Calculated properties

Formula; Case; Theory; Maximum restoring force on the O atom [eV/Å]; Vertical rise Δz of O at maximum force [angstrom]; Outgoing angle θ_out measured from the normal as the O gets clear of the surface [degrees]; E_kin,∥(O) on clearing the surface [eV]; Slab KE as O clears the surface [eV]; Displacement of the most displaced slab atom as the oxygen atom clears the surface [angstrom]
initially bare cubic TaN(100), then modified (N replaced by O: 1.3 per nm²); recoil ejection of O from the surface, individual trajectory of oxygen recoiling perpendicularly outward from the very top of the slab, initial kinetic energy 9.049 eV, 1 O–Ta bond to the surface, 0 K, 0.77 nm² cell; r2SCAN molecular dynamics; 7.55; 0.44; 3; 0.00; 0.08; 0.15